Calculated properties

Ca3Ag2F8 (P2/m), (100) surface, 20.0 Å film by PBEsol => surface energy γ 0.32 J/m²
SrVZnF6 (P312), (11-20) surface, 8.1 Å film by PBEsol => surface energy γ 0.60 J/m²
(001)-oriented tetragonal CaMn4Ge6 surface (I-42m), 13.1 Å thick by PET-OMat-S (machine-learned potential) => surface energy γ 1.18 J/m²
(110)-oriented tetragonal FePt5Zn4 surface (P4/mmm), 4.0 Å thick by PBEsol => surface energy γ 1.97 J/m²
(110)-oriented tetragonal La3Ag2Zn surface (P4/mmm), 10.6 Å thick by WC (remark: doubtful: it includes the strain energy of another functional's geometry) => surface energy γ 1.04 J/m²
(100)-oriented tetragonal Hf2Ni2Au surface (P4/mbm), 3.5 Å thick by LDA (remark: doubtful: it includes the strain energy of another functional's geometry) => surface energy γ 2.31 J/m²
(10-10)-oriented hexagonal CrRh5 surface (P-62m), 12.0 Å thick by MACE-MPA-0 (machine-learned potential) => surface energy γ 2.62 J/m²
(10-11)-oriented rhombohedral InCrO3 surface (R-3), 8.6 Å thick by SevenNet-0 (machine-learned potential) => surface energy γ 1.50 J/m²